Calculated properties

Crystal, Space group, Theory, Mass-specific isochoric heat capacity at 298 K [J g⁻¹ K⁻¹]
CuCo4AlSe8, "F-43m, No. 216", DFT-r2SCAN, 0.333
Al2Se3, "Cc, No. 9", DFT-r2SCAN, 0.385
C5H10N2O, "Cc, No. 9", r²SCAN+rVV10, 1.36
Hf2ON2, I4/mmm, DFT-r2SCAN, 0.233
SrZnO2, P3121, DFT-r2SCAN, 0.457
NaLiNb2Se4, P-3m1, DFT-r2SCAN, 0.347
ScNbNi2Sn2, "R3m, No. 160", DFT-r2SCAN, 0.283
SrBi2O4, "I41, No. 80", DFT-r2SCAN, 0.265
BaGdF5, "C2/c, No. 15", DFT-r2SCAN, 0.402
BaSr2Si3O9, P-1, DFT-r2SCAN, 0.483
NASICON NaZr2(PO4)3, -, DFT-r2SCAN, 0.609
Mn2ZrGe4O12, P4/nbm, r²SCAN+U, 0.506
SrAs2S4, "P1, No. 1", r²SCAN+rVV10, 0.438
InSbSe, "Cm, No. 8", r²SCAN+rVV10, 0.229
Rb2MnP2S6, "P21/c, No. 14", r²SCAN+rVV10, 0.500
BaDy2O4, "Pnma, No. 62", DFT-r2SCAN, 0.283
yellow-phase CsSnI3, "Pnma, No. 62", r²SCAN+rVV10, 0.195
AgBS2, "I-42d, No. 122", DFT-r2SCAN, 0.441
BaCu2Si2O7, Pnma, DFT-r2SCAN, 0.484
CuBe2GaSe4, I-42m, DFT-r2SCAN, 0.375
Li2ZnGeS4, Pc, DFT-r2SCAN, 0.618
YAgSeS, "P21, No. 4", DFT-r2SCAN, 0.309
SrCa3S4, "Cmmm, No. 65", DFT-r2SCAN, 0.551
Cs2LiPuI6, "C2/m, No. 12", r²SCAN+rVV10, 0.192
SrCaAuBi, F-43m, r²SCAN+rVV10, 0.183
CaY2O4, "Pnma, No. 62", DFT-r2SCAN, 0.512
BaCaMgSbAs, Cmc21, r²SCAN+rVV10, 0.299
Ag2PbO2, "C2/c, No. 15", DFT-r2SCAN, 0.242
BaMoO3, "C2221, No. 20", r²SCAN+U, 0.363
Ba2YAlS5, "Cmc21, No. 36", r²SCAN+rVV10, 0.372
NiCr2O4, Ima2, r²SCAN+U, 0.559
Na3CaMg3AlF14, "R-3m, No. 166", DFT-r2SCAN, 0.955